{"compound": "SrGa2ZrO6", "space_group": "R32", "method": "MACE-MPA-0 (machine-learned potential)", "formation energy from the elements [eV atom⁻¹]": -2.50}
{"compound": "AlBNSb", "space_group": "No. 156", "method": "rev-vdW-DF2", "formation energy from the elements [eV atom⁻¹]": 0.26}
{"compound": "HfZr4CN4", "space_group": "No. 166", "method": "MACE-MPA-0 (machine-learned potential)", "formation energy from the elements [eV atom⁻¹]": -1.61}
{"compound": "Fe2Pt3Ni3", "space_group": "No. 12", "method": "DFT-PBE", "formation energy from the elements [eV atom⁻¹]": -0.10}
{"compound": "Pd3TeSe5", "space_group": "P31m", "method": "DFT (LDA)", "remark": "doubtful: it includes the strain energy of another functional's geometry", "formation energy from the elements [eV atom⁻¹]": -0.35}
{"compound": "CoGe2", "space_group": "Cmce", "method": "DFT-PBE", "formation energy from the elements [eV atom⁻¹]": -0.08}
{"compound": "CdCl2", "space_group": "No. 115", "measured": "CdCl2 (R-3m): formation enthalpy = -391.5 kJ/mol (298 K)", "method": "PET-OMAD-S+D3(BJ) (machine-learned potential)", "formation energy from the elements [eV atom⁻¹]": -1.07}
{"compound": "CoRu3GeSi3", "space_group": "No. 6", "method": "DFT (LDA)", "formation energy from the elements [eV atom⁻¹]": -0.48}
{"compound": "YGdCuO4", "space_group": "No. 63", "method": "DFT (r2SCAN)", "remark": "doubtful: it includes the strain energy of another functional's geometry", "formation energy from the elements [eV atom⁻¹]": -2.91}
{"compound": "SnBr2", "space_group": "No. 62", "measured": "formation enthalpy = -256.9 kJ/mol (298 K)", "method": "rev-vdW-DF2", "formation energy from the elements [eV atom⁻¹]": -1.03}
{"compound": "KEuHfNbO6", "space_group": "No. 216", "method": "LAK", "remark": "doubtful: it includes the strain energy of another functional's geometry", "formation energy from the elements [eV atom⁻¹]": -3.23}
{"compound": "Na2YAuBr6", "space_group": "No. 225", "method": "PET-MAD-S 1.6 (machine-learned potential)", "formation energy from the elements [eV atom⁻¹]": -1.45}
{"compound": "W2Ta2SSe7", "space_group": "P3m1", "method": "MACE-MPA-0 (machine-learned potential)", "remark": "doubtful: it includes the strain energy of another functional's geometry", "formation energy from the elements [eV atom⁻¹]": -0.69}
{"compound": "MnCu2O3", "space_group": "Pmmn", "method": "PBE+U", "formation energy from the elements [eV atom⁻¹]": -1.25}
{"compound": "epsilon-GaTe", "measured": "GaTe (C2/m): formation enthalpy = -78.8 kJ/mol, or -0.40835 eV/atom (298 K, calorimetry)", "method": "DFT (r2SCAN)", "remark": "doubtful: it includes the strain energy of another functional's geometry", "formation energy from the elements [eV atom⁻¹]": -0.44}
{"compound": "Pt2TiCu9", "space_group": "No. 123", "method": "optB86b-vdW", "remark": "doubtful: it includes the strain energy of another functional's geometry", "formation energy from the elements [eV atom⁻¹]": -0.08}